Task: estimate the optB86b-vdW on r2SCAN geometries result for solute Ge atoms in niobium trialuminide (I4/mmm, #139) (chemical potentials bounded by the elemental phases or spontaneous vacancy formation, competing compounds not considered) (remark: the same calculation in r2SCAN missed its lab check).
Answer: equilibrium activation energy of diffusion by Al vacancies, from its most stable site (Nb-rich) 2.26 eV and equilibrium activation energy of diffusion by Al vacancies, from its most stable site (Al-rich) 2.82 eV

Task: estimate the PBEsol on r2SCAN geometries result for dissolved Ir in ScAl (Pm-3m) (rich limits set by the pure elements or spontaneous vacancies, ignoring other compounds) (remark: the same calculation in r2SCAN missed its lab check; this route is in doubt).
Answer: equilibrium activation energy of diffusion by Al vacancies, from its most stable site (Sc-rich) 3.02 eV and equilibrium activation energy of diffusion by Al vacancies, from its most stable site (Al-rich) 3.96 eV